DFT results

Formula, Space group, Functional, Result
LiVO3 (lithium metavanadate), Pbcn, a symmetry test for piezoelectricity, "largest ratio of the squared effective piezoelectric coefficient e31,f to the absolute permittivity 0.0 GPa; hydrostatic charge constant (d_h) 0.0 pC/N; maximum shear piezoelectric coefficient 0.0 pC/N; highest piezoelectric coupling k² for thickness-shear vibration 0.0 %"
CaMgMn2O4, R-3m, a symmetry test for piezoelectricity, "largest ratio of the squared effective piezoelectric coefficient e31,f to the absolute permittivity 0.0 GPa; hydrostatic charge constant (d_h) 0.0 pC/N; maximum shear piezoelectric coefficient 0.0 pC/N; highest piezoelectric coupling k² for thickness-shear vibration 0.0 %"
NaBaMgGaSe4, I-4, DFT-PBEsol, "largest ratio of the squared effective piezoelectric coefficient e31,f to the absolute permittivity 10.0 GPa"
antiferroelectric orthorhombic sodium metaniobate, Pbcm, a symmetry test for piezoelectricity, "largest ratio of the squared effective piezoelectric coefficient e31,f to the absolute permittivity 0.0 GPa; hydrostatic charge constant (d_h) 0.0 pC/N; maximum shear piezoelectric coefficient 0.0 pC/N; highest piezoelectric coupling k² for thickness-shear vibration 0.0 %"